First-principles data

Cs6RbKHg4P4 in Cm, on the lattice of Cs6RbKAu4P4 by DFT-LDA -> D(E) averaged from about 0.4 eV below to about 0.4 eV above EF 0.349 states/eV per atom
Al5Ru6Ti in Cmmm, No. 65 by WC -> D(E) averaged from about 0.4 eV below to about 0.4 eV above EF 0.738 states/eV per atom
NiTi8Zn3 in P4/mmm, No. 123 by MS1 -> D(E) averaged from about 0.4 eV below to about 0.4 eV above EF 0.787 states/eV per atom
LaPdZn in Pnma, No. 62, ε_[001] = -1%, uniaxial by r2SCAN meta-GGA -> D(E) averaged from about 0.4 eV below to about 0.4 eV above EF 0.640 states/eV per atom, ΔE vs. the undeformed cell 0.407 meV per atom, uniaxial stress (tension positive) -0.309 GPa